Calculated properties

CaMg2N2 (No. 164), nitrogen interstitial / r2SCAN with HSE06 band edges / (-/3-) transition level below the conduction band 0.12 eV
La6Au2N (No. 14) / r²SCAN / electric field gradient Vzz at Au 21.9 ×10²¹ V/m² / Au-site field-gradient asymmetry parameter 0.26 / abs(CQ) for Au 289 MHz / highest NQR transition frequency for Au 146 MHz
Ba2WO3F4 (No. 9), tungsten interstitial, under the most favorable growth conditions for the defect / r2SCAN with HSE06 band edges (remark: further charges may be stable) / formation energy ΔEf with the Fermi level at the center of the bandgap -0.43 eV
BaIrAl (No. 62) / r²SCAN / Ba-site field-gradient asymmetry parameter 0.12 / electric field gradient Vzz at Ir -9.68 ×10²¹ V/m² / Ir-site field-gradient asymmetry parameter 0.89
Ir(111)/matlockite-type LaOBr(001) / r2SCAN+rVV10 / vertical distance across the interface 3.10 angstrom
Sb2S3 (No. 14) / r2SCAN + spin-orbit coupling / Seebeck coefficient S of the undoped material at 900 K -72 μV K⁻¹
La2Mg4RhIr (Amm2), 193Ir Mössbauer spectrum / r²SCAN / Ir quadrupole splitting 4.70 mm/s / electric field gradient Vzz at Ir 27.4 ×10²¹ V/m² / Ir-site field-gradient asymmetry parameter 0.85
NaMnTeO6 (No. 163) / r2SCAN + spin-orbit coupling / m_orb(Mn) for M ∥ [0 0.61 1] -0.019 Bohr magnetons / orbital magnetic moment of manganese with spins along [210] -0.019 Bohr magnetons
BaAu2Si2 (I4/mmm), 197Au Mössbauer spectrum / r²SCAN / Au quadrupole splitting -0.31 mm/s / electric field gradient Vzz at Au -2.94 ×10²¹ V/m² / Au-site field-gradient asymmetry parameter 0.00
ScGa7N8 (No. 8), magnesium-for-scandium substitution, under the most favorable growth conditions for the defect / r2SCAN with HSE06 band edges (remark: further charges may be stable) / ΔEf(q = 0) with the Fermi energy at the VBM 0.97 eV
OsSe2Br12 (C2/m), 189Os Mössbauer spectrum / r2SCAN+rVV10 / Mössbauer quadrupole coupling of osmium -24.97 mm/s / electric field gradient Vzz at Os -35.1 ×10²¹ V/m² / Os-site field-gradient asymmetry parameter 0.29
CuPtWO6 (No. 7) / r²SCAN / W a-axis RMS displacement at 298 K 0.056 angstrom / b-axis RMS displacement of W at 298 K 0.056 angstrom / rms thermal displacement of W atoms parallel to c at 298 K 0.050 angstrom / O a-axis RMS displacement at 298 K 0.081 angstrom / b-axis RMS displacement of O at 298 K 0.081 angstrom / rms thermal displacement of O atoms parallel to c at 298 K 0.070 angstrom
Bi2Ge3Te6 (R-3m), holes / r2SCAN + spin-orbit coupling (remark: The undoped crystal's own electrons and holes change the coefficient by 10 μV/K or more up to 10¹⁸ per cm³ at 300 K, up to 10²⁰ at 600 K and up to 10²⁰ at 900 K, and the second set's often at heavier doping and lower temperature too. Those values hang on the gap, and on giving electrons and holes the same relaxation time. r2SCAN usually makes a gap too narrow. HSE06 gives these bands a gap of 0.19 eV) / max. power factor/τ (T = 300 K) 41 ×10¹⁰ W/(m K² s) / max. power factor/τ (T = 600 K) 65 ×10¹⁰ W/(m K² s) / max. power factor/τ (T = 900 K) 75 ×10¹⁰ W/(m K² s)
FeNi5Pt6 (Cmmm) / r2SCAN + spin-orbit coupling / magneto-crystalline anisotropy energy density K_MCA 0.74 MJ/m³ / magnetocrystalline energy 0.12 meV per magnetic atom / anisotropy field 2.5 T / magnetic hardness parameter κ 1.29 / upper bound on (BH)_max 112 kJ/m³
WPt8Zn2 (No. 12) / r²SCAN / W-site field-gradient asymmetry parameter 0.24
amorphous (Bi2O3)0.408(PbO)0.296(TeO2)0.296 / r²SCAN (remark: a learned potential made the glass) / static dielectric constant 25.894
Ni7Pt2Cu (P-1) / r²SCAN / electric field gradient Vzz at Pt -1.96 ×10²¹ V/m² / Pt-site field-gradient asymmetry parameter 0.94
CdSb-type ZnAs, missing arsenic atom / HSE06 / (+/-) transition level above the valence band 0.42 eV / (+/-) transition level below the conduction band 0.49 eV / (-/2-) double acceptor level above the valence band 0.50 eV / (-/2-) double acceptor level below the conduction band 0.40 eV / (2-/3-) triple acceptor level above the valence band 0.51 eV / (2-/3-) triple acceptor level below the conduction band 0.40 eV
Y2GaGe (No. 11) / r²SCAN / total magnetic moment per atom 0.0 μB/atom
MgNiRh4In2 (No. 123) / r2SCAN + spin-orbit coupling / mL(Rh) with spins along the c direction 0.020 Bohr magnetons / orbital magnetic moment of nickel with spins along [110] 0.100 Bohr magnetons / orbital magnetic moment of rhodium with spins along [110] 0.018 Bohr magnetons
SrBiTeO6 (No. 163) / r²SCAN / total magnetic moment per atom 0.0 μB/atom
SrRhPtGa2 (No. 129) / r²SCAN / electric field gradient Vzz at Pt -8.34 ×10²¹ V/m² / Pt-site field-gradient asymmetry parameter 0.00
Rb2Cu3Br8 (No. 2) / r2SCAN+rVV10 / total magnetic moment per atom 0.0 μB/atom
Zr2MnIn (No. 51) / r²SCAN / abs(CQ) for Mn 41.1 MHz / highest NQR transition frequency for Mn 12.3 MHz / electric field gradient Vzz at In -4.61 ×10²¹ V/m² / In-site field-gradient asymmetry parameter 0.91 / abs(CQ) for In 86.0 MHz / highest NQR transition frequency for In 13.3 MHz
SiGe(110) (F-43m) covered by ZnS(110) (F-43m), coincidence cell 2 / r2SCAN+rVV10 with HSE06 band edges (remark: this method missed its lab check) / band offset CBM(ZnS) − CBM(SiGe) 0.35 eV
Ba3AlSb3 (No. 64), electrons in the conduction band / r2SCAN + spin-orbit coupling (remark: The undoped crystal's own electrons and holes change the coefficient by 10 μV/K or more up to 10¹⁸ per cm³ at 600 K and up to 10¹⁹ at 900 K, and the second set's often at heavier doping and lower temperature too. Those values hang on the gap, and on giving electrons and holes the same relaxation time. r2SCAN usually makes a gap too narrow. HSE06 gives these bands a gap of 0.80 eV) / absolute Seebeck coefficient S(T = 300 K) at doping level N = 1e+21 cm⁻³ -37 μV K⁻¹
PuSnBr5 (P-1) / r2SCAN+rVV10 / average volume per atom 33 Å³/atom
I-42d AgInSe2(110) on R3m Sb2TeSe2(0001) / r2SCAN+rVV10 / interface dipole potential step ΔV 0.28 eV
NiPtSi2 (No. 11) / r²SCAN / electric field gradient Vzz at Pt 11.7 ×10²¹ V/m² / Pt-site field-gradient asymmetry parameter 0.27
C2H3K2O5P (No. 14), at T = 300 K / r2SCAN+rVV10 / b-axis lattice thermal conductivity of a single 100 nm grain 0.76 W/(m K) / lattice contribution to the thermal conductivity along c within one grain of size 100 nm 0.81 W/(m K)
V8Cr2Ir (No. 12) / r²SCAN / electric field gradient Vzz at Ir 5.22 ×10²¹ V/m² / Ir-site field-gradient asymmetry parameter 0.43
YNiO3 (No. 167) / r²SCAN / magnon stiffness constant D 561 meV Å² / magnetic exchange stiffness (Aex) 4.3 pJ/m